DFT-PBEsol gives V$_{3}$Co$_{2}$NiSi$_{3}$ [P3m1] an electronic DOS in a window of about ±0.2 eV centered on the Fermi energy of 0.555 states/eV per atom and a largest atomic spin magnetic moment of 0.000 Bohr magnetons. DFT-PBEsol gives Ta$_{2}$NbRu$_{3}$ [P4/mmm] an electronic DOS in a window of about ±0.2 eV centered on the Fermi energy of 0.756 states/eV per atom. rSCAN predicts that beta-titanium has an electronic DOS in a window of about ±0.2 eV centered on the Fermi energy of 2.219 states/eV per atom and a Fermi-surface average of v$_{F}$ of 2.949 10⁵ m/s. DFT-PBEsol predicts that MgY$_{2}$NiAg [Cmmm] (+1.5% biaxial strain in the (100) plane) (remark: doubtful) has an electronic DOS in a window of about ±0.2 eV centered on the Fermi energy of 0.747 states/eV per atom. DFT-PBE predicts that Ru$_{5}$Co$_{4}$Ni [P4/mmm] has an electronic DOS in a window of about ±0.2 eV centered on the Fermi energy of 1.564 states/eV per atom, a spin polarization near E$_{F}$ of -36.50 % and a largest atomic spin magnetic moment of 1.328 Bohr magnetons. DFT-r2SCAN predicts that Cd$_{2}$BiAsSe$_{6}$ [P31m] has an electronic DOS in a window of about ±0.2 eV centered on the Fermi energy of 0.658 states/eV per atom. r2SCAN+D3(BJ) gives Zn$_{3}$CTe [Pmmm] (at 16 GPa) an electronic DOS in a window of about ±0.2 eV centered on the Fermi energy of 0.194 states/eV per atom. SCAN predicts that HfTa [P4/mmm] (on the lattice of NbTa) has an electronic DOS in a window of about ±0.2 eV centered on the Fermi energy of 1.274 states/eV per atom.